Calculated properties

PBEsol run on single cobalt adatom on Cu(100) whose surface layer is a quarter Ru (remark: the added element's arrangement is assumed) finished: distance to the nearest Cu atom (at the easiest hop's saddle) = 2.19 Å, height above the clean surface's outermost atom (at the easiest hop's saddle) = 1.54 Å, Bader charge (at the easiest hop's saddle) = 0.17 e, magnitude of its Hirshfeld spin moment (at the easiest hop's saddle) = 2.08 μB